Computed values

With r²SCAN+rVV10, we obtain for KSn₂I₅ (I4/mcm) a holes' distance to the next band at their edge of 0.22 eV, an electrons' least distance to the next band, among the states near their edge of 0.62 eV and a holes' least distance to the next band, among the states near their edge of 0.00 eV.
Calculations on Cd₅Te₄Cl₂ (R3m) with r²SCAN+rVV10 yield a holes' distance to the next band at their edge of 0.00 eV, an electrons' least distance to the next band, among the states near their edge of 0.94 eV, a holes' least distance to the next band, among the states near their edge of 0.00 eV, a distance from the electrons' edge to the other spin's of 0.00 eV and a distance from the holes' edge to the other spin's of 0.00 eV.
With r²SCAN+rVV10, we obtain for CaGeAsBr3 (P3m1) a holes' distance to the next band at their edge of 0.00 eV, an electrons' least distance to the next band, among the states near their edge of 2.73 eV, a holes' least distance to the next band, among the states near their edge of 0.00 eV and a mean electron mass within the layers of 0.10 mₑ.
With r²SCAN+rVV10, we obtain for double perovskite Cs₂AgAuCl₆ (I4/mmm) a holes' distance to the next band at their edge of 1.23 eV, an electrons' least distance to the next band, among the states near their edge of 3.43 eV, a holes' least distance to the next band, among the states near their edge of 1.10 eV and a greater of the two carriers' density-of-states masses of 2.42 mₑ.
With DFT (r2SCAN), we obtain for CuSnTaS₅ (P2₁/m) a holes' distance to the next band at their edge of 0.35 eV, a holes' least distance to the next band, among the states near their edge of 0.24 eV, a ratio of the heaviest to the lightest hole mass within the layers of 18.6 and a hole mass in the lightest direction within the layers of 0.45 mₑ.
Calculations on Tl₂Ti₄O₉ (C2/m) with DFT (r2SCAN) yield a holes' distance to the next band at their edge of 0.16 eV, an electrons' least distance to the next band, among the states near their edge of 0.06 eV, a holes' least distance to the next band, among the states near their edge of 0.08 eV, a distance from the electrons' edge to the other spin's of 0.00 eV and a distance from the holes' edge to the other spin's of 0.00 eV.
With DFT (r2SCAN), we obtain for orthorhombic bismuth tungstate (Pca2₁) a holes' distance to the next band at their edge of 0.16 eV, an electrons' least distance to the next band, among the states near their edge of 0.01 eV, a holes' least distance to the next band, among the states near their edge of 0.00 eV, a distance from the electrons' edge to the other spin's of 0.00 eV and a distance from the holes' edge to the other spin's of 0.00 eV.
Calculations on MgAl₂S₄ (magnesium thioaluminate) (R3̄m) with r²SCAN+rVV10 yield a holes' distance to the next band at their edge of 0.00 eV, an electrons' least distance to the next band, among the states near their edge of 0.02 eV and a holes' least distance to the next band, among the states near their edge of 0.00 eV.
Calculations on Lu₂O₂ICl (P4mm) with DFT (r2SCAN) yield a holes' distance to the next band at their edge of 1.27 eV, an electrons' least distance to the next band, among the states near their edge of 0.78 eV, a holes' least distance to the next band, among the states near their edge of 1.09 eV and a mean hole mass within the layers in r2SCAN of 0.47 mₑ.
With r²SCAN+rVV10, we obtain for InZrS3Cl (P21/m) a holes' distance to the next band at their edge of 0.11 eV, an electrons' least distance to the next band, among the states near their edge of 0.34 eV, a holes' least distance to the next band, among the states near their edge of 0.02 eV and a mean hole mass within the layers of 0.52 mₑ.
With r²SCAN+rVV10, we obtain for GaAsCl (P3̄m1) a holes' distance to the next band at their edge of 0.00 eV, an electrons' least distance to the next band, among the states near their edge of 0.67 eV, a holes' least distance to the next band, among the states near their edge of 0.00 eV, a distance from the electrons' edge to the other spin's of 0.00 eV, a distance from the holes' edge to the other spin's of 0.00 eV and a mean electron mass within the layers of 0.11 mₑ.
With r²SCAN+rVV10, we obtain for RbScF₄ (P4/mmm) a holes' distance to the next band at their edge of 0.57 eV and a holes' least distance to the next band, among the states near their edge of 0.23 eV.
With r²SCAN+rVV10, we obtain for NaGeH(OH) (R3̄m) a holes' distance to the next band at their edge of 0.00 eV, an electrons' least distance to the next band, among the states near their edge of 2.45 eV, a holes' least distance to the next band, among the states near their edge of 0.00 eV and a mean electron mass within the layers of 0.07 mₑ.
With DFT (r2SCAN), we obtain for mixed-valence perovskite CsAuI₃ a holes' distance to the next band at their edge of 0.39 eV.
With DFT (r2SCAN), we obtain for CaZnAsI (P3̄m1) a holes' distance to the next band at their edge of 0.00 eV, an electrons' least distance to the next band, among the states near their edge of 1.05 eV, a holes' least distance to the next band, among the states near their edge of 0.00 eV and a mean hole mass within the layers in r2SCAN of 0.49 mₑ.
Calculations on Ca₂ZnN₂ (I4/mmm) with DFT (r2SCAN) yield a holes' distance to the next band at their edge of 0.00 eV, an electrons' least distance to the next band, among the states near their edge of 2.87 eV, a holes' least distance to the next band, among the states near their edge of 0.00 eV and a mean mass of the heavier carrier of 1.24 mₑ.